BaSrPtSi, film with its surfaces parallel to the (11-20) planes, thickness t ≈ 11 Å (ordered-cell indices)
functional: r²SCAN
vacuum work function: 2.56 eV

CaSnO3 (R-3), Ga substituting for Sn, 1 in 8
functional: r²SCAN
M_tot per cell: 1 μ_B
largest local spin magnetic moment μ_spin: 0.121 μ_B

Nb3Al2 (P4/mbm), (100) surface, 17.4 Å film
functional: LDA
remark: doubtful: it includes the strain energy of another functional's geometry
specific surface energy: 2.72 J m-2

At2Br, I substituting for Br in a sheet, 1 in 12
functional: r²SCAN
remark: doubtful
electron affinity: 4.79 eV

Sc3Mn2IrGe3 (Amm2)
functional: BLYP
magnetic moment per atom: 0.60 Bohr magnetons per atom

NbCo6Al5 (Cmmm), (010) surface, 12.2 Å film
functional: GGA-PBEsol
specific surface energy: 2.04 J m-2

Sr2MnO3F(100) surface (P4/nmm, No. 129), thickness t = 5.7 Å
functional: HSE12s
remark: not the ground state; doubtful
calculated E_g: 1.46 eV

CrPSe4 (P-1), neutral Li interstitial, 36-atom cell
functional: HSE06
calculated widest band gap in the vicinity of the Fermi level: 0.870 eV
calculated ε(lowest unoccupied) − ε(highest occupied): 0.466 eV
M_tot per cell: 19 μ_B
largest local spin magnetic moment μ_spin: 3.558 μ_B

ordered PbZr0.5Ti0.5O3 (R3m, No. 160), point defect Ta_Ti, 1 in every 4 substituted
functional: mTASK
calculated widest band gap in the vicinity of the Fermi level: 3.961 eV
calculated ε(lowest unoccupied) − ε(highest occupied): 0.000 eV

Bi2S3 (bismuth sulphide) (R-3c, No. 167), (0001) surface, thickness t = 12.4 Å
functional: WC
remark: doubtful: it includes the strain energy of another functional's geometry
specific surface energy: 0.38 J m-2

GaAlS2Se (Cm, No. 8)
functional: PET-OMat-S+D3(BJ) (machine-learned potential)
modulus of rigidity (Hill average): 23.06 GPa
Hill-averaged Young's modulus: 56.74 GPa
Poisson's ratio (Voigt–Reuss–Hill average): 0.230
longitudinal wave speed c_L in a polycrystal: 4.294 km/s
aggregate shear-wave velocity V_S: 2.543 km/s
Debye temperature derived from elastic moduli: 297.8 K

Cu6Zn5Al (C2/m, No. 12)
functional: GGA-PBEsol
electronic density of states near the Fermi level (within about 0.4 eV): 0.229 states/eV per atom